First-principles data

Q: What does r2SCAN give for Ta₄Nb₄Mo [I4/mmm]?
A: The heat of formation is -0.05 eV atom⁻¹.

Task: estimate the LDA result for C₄H₁₀Te [P1] (remark: doubtful: it includes the strain energy of another functional's geometry).
Answer: heat of formation -0.20 eV atom⁻¹

Q: What does PBEsol give for CaPt₄O₈ [R3̄m]?
A: The heat of formation is -0.80 eV atom⁻¹.

Task: estimate the rVV10 result for Cu₂InSn [Amm2] (remark: doubtful: it includes the strain energy of another functional's geometry).
Answer: heat of formation 0.06 eV atom⁻¹

Q: What does PET-OMat-S (machine-learned potential) give for TaPt₂Se₃Te₃ [P3m1] (remark: doubtful: it includes the strain energy of another functional's geometry)?
A: The heat of formation is -0.40 eV atom⁻¹.

Task: estimate the rev-vdW-DF2 result for Nb₄MnCrB₄ [P4/m].
Answer: heat of formation -0.67 eV atom⁻¹

Q: What does PBEsol give for ZrSc2Ti3Sn3 [Amm2]?
A: The heat of formation is -0.48 eV atom⁻¹.

Task: estimate the PBEsol result for Cu₂CdTiTe₄ [I4̄2m].
Answer: heat of formation -0.24 eV atom⁻¹

Task: estimate the r2SCAN+D3(BJ) result for ordered Al₀.₂₅Ga₀.₇₅Te₀.₂₅Se₀.₂₅S₀.₅ [P1] (P1 order with 0% unlike pairs).
Answer: heat of formation -0.67 eV atom⁻¹

Q: What does r2SCAN give for TiGeO4 [Cmmm]?
A: The heat of formation is -2.60 eV atom⁻¹.

Q: What does PET-OMat-S (machine-learned potential) give for Ba6MgZn2In3 [Immm]?
A: The heat of formation is -0.29 eV atom⁻¹.

Q: What does PBEsol give for Ni2ZrSnO6 [R3] (spins ferromagnetic)?
A: The heat of formation is -1.78 eV atom⁻¹.

Task: estimate the r2SCAN result for CaGaAlSe₂TeS [P1] (remark: doubtful: it includes the strain energy of another functional's geometry).
Answer: heat of formation -1.17 eV atom⁻¹

Q: What does HSE06 give for LaYAsSb [R3m]?
A: The heat of formation is -1.61 eV atom⁻¹.

Q: What does r2SCAN give for ordered RhPSe₀.₇₅S₀.₂₅ [R3]?
A: The heat of formation is -0.76 eV atom⁻¹.

Task: estimate the SCAN result for Li2GeCl4 [I4/mmm] (remark: doubtful: it includes the strain energy of another functional's geometry).
Answer: heat of formation -1.34 eV atom⁻¹

Q: What does TM give for Hf3PtCu2Zn3 [P-62m]?
A: The heat of formation is -0.36 eV atom⁻¹.

Q: What does r2SCAN give for CsLi2Br3 [P-4m2]?
A: The heat of formation is -1.92 eV atom⁻¹.

Q: What does WC give for ordered In₀.₆Al₀.₄P [R3̄m]?
A: The heat of formation is -0.15 eV atom⁻¹.

Task: estimate the SOGGA result for Ta₄W₂Mo₃ [P3̄m1].
Answer: heat of formation -0.14 eV atom⁻¹

Q: What does rev-vdW-DF2 give for Hf₂PdS₆ [P1̄]?
A: The heat of formation is -1.16 eV atom⁻¹.

Q: What does PBEsol give for ScMoFe [Imma]?
A: The heat of formation is -0.10 eV atom⁻¹.

Task: estimate the PET-OMat-S (machine-learned potential) result for Sc5Co4Pb [P4/mmm].
Answer: heat of formation -0.36 eV atom⁻¹

Task: estimate the PBEsol result for ordered Cs₂Cd₀.₅Zn₀.₅Ge [C2/m].
Answer: heat of formation -0.13 eV atom⁻¹